Computed values

ZnCu<sub>5</sub>Au<sub>4</sub> [C2/m, No. 12], (110) facet, 11.2 Å thick by BEEF-vdW -> work function 4.88 eV
AuCu2Zn [Pmm2], (110) surface, 10.8 Å film by vdW-DF-C09 -> work function 4.75 eV
Cu<sub>4</sub>Ti<sub>3</sub>Ge<sub>2</sub> [P-62m, No. 189], (10-10) facet, 21.2 Å thick by HISS -> work function 3.63 eV
In<sub>2</sub>Pd<sub>4</sub>La, (101) thin film, roughly 9 angstroms thick, using the ordered phase's crystallographic axes, outermost indium atoms replaced by tin by r2SCAN meta-GGA -> work function 4.46 eV